According to LDA, In3AlO6 (R-3) (R3 order with 12% unlike pairs) (remark: doubtful: it includes the strain energy of another functional's geometry) has an E_f of -2.13 eV atom⁻¹.
According to PBE, Ge2N2O (Cmc21) (remark: doubtful) has an E_f of -0.54 eV atom⁻¹.
According to rev-vdW-DF2, FNTa (P3m1, no. 156) has an E_f of -1.59 eV atom⁻¹.
At the r2SCAN level, Al2InLuO6 (Cm, no. 8) (remark: doubtful: it includes the strain energy of another functional's geometry) shows an E_f of -3.13 eV atom⁻¹.